Simulation summary

Q: What does B3LYP-D4/C-PCM give for the first transition state in the aqueous cleavage of the Si-C bond of SiF3-CH2NH2 (a cluster model of a low-k film, as made or after a plasma) by acid hydrolysis with H3O⁺ (3 further explicit waters, etchant at 1 mol/L, associative path; at this point: 2 Si-O bonds form)?
A: The Si-C distance (bond to the leaving group) is 1.893 Å and the magnitude of the imaginary frequency is 92 cm-1.